K2CP2 (I4/mmm) by DFT-r2SCAN -> direction-averaged hole mass mh (harmonic mean) 0.924 mₑ
InCuMg2Se4 (I-4), at 6 GPa by GLLB-SC -> direction-averaged hole mass mh (harmonic mean) 0.486 mₑ
Mn3BeTe4 (P-4m2) by DFT-r2SCAN -> direction-averaged hole mass mh (harmonic mean) 0.766 mₑ, max. atomic spin moment ms 4.362 Bohr magnetons
Ge4Se3Te (Pm), +1.6% uniaxial strain along [010], other dimensions held by rev-vdW-DF2 -> direction-averaged hole mass mh (harmonic mean) 0.388 mₑ, E(ε) − E(0) 1.489 meV atom⁻¹, uniaxial stress (+ tensile, − compressive) 1.264 GPa
La3Y2LuO9 (P3m1) by DFT-PBEsol (remark: doubtful) -> direction-averaged hole mass mh (harmonic mean) 4.157 mₑ
Se3Te2 (Cc), +2.4% biaxial strain in the (001) plane by r2SCAN+D3(BJ) -> direction-averaged hole mass mh (harmonic mean) 0.821 mₑ
GeSi2O6 (C222), -1.6% biaxial strain in the (001) plane by mBJ (remark: doubtful) -> direction-averaged hole mass mh (harmonic mean) 3.342 mₑ
KLaSn2O6 (P4/mmm) by DFT-r2SCAN (remark: doubtful) -> direction-averaged hole mass mh (harmonic mean) 1.958 mₑ
Mg8SeTe7 (Fmm2), -1.5% biaxial strain in the (100) plane by DFT-PBEsol -> direction-averaged hole mass mh (harmonic mean) 0.435 mₑ, E(ε) − E(0) 2.617 meV atom⁻¹, ⟨σ∥⟩ (tension positive) -0.843 GPa
C5FeO5 (C2/c) by HSE06+D3 (remark: doubtful) -> direction-averaged hole mass mh (harmonic mean) 6.818 mₑ
cuprous cyanide (P6mm) by BLYP (remark: doubtful: it relaxed to a cell whose proportions differ from the given one's by over 8%) -> direction-averaged hole mass mh (harmonic mean) 3.247 mₑ
Bi2SrO4 (C2/m), at 1 GPa by DFT (LDA) (remark: doubtful) -> direction-averaged hole mass mh (harmonic mean) 1.833 mₑ